{"compound": "zinc metagermanate", "space_group": "Pmma", "method": "r2SCAN meta-GGA", "E_form [eV per atom]": -1.69}
{"compound": "Sr2In2Bi2P", "space_group": "C2/m", "method": "r2SCAN+rVV10", "DOS at the Fermi level (SOC included) [per eV per atom]": 0.26}
{"compound": "mercury indium sulfide (HgInS)", "space_group": "C2/m", "method": "r2SCAN+rVV10", "calculated direct band gap with SOC [eV]": 1.61}
{"compound": "Rb3TlCe3Se8", "space_group": "R-3m", "method": "r2SCAN+rVV10", "main component Vzz of the EFG tensor at Rb [×10²¹ V/m²]": -4.38, "rubidium electric field gradient (EFG) asymmetry parameter": 0.63, "magnitude of e²qQ/h at the Rb site [MHz]": 14.1, "max. NQR freq. (Rb) [MHz]": 7.52, "main component Vzz of the EFG tensor at Tl [×10²¹ V/m²]": 0.64, "thallium electric field gradient (EFG) asymmetry parameter": 0.00}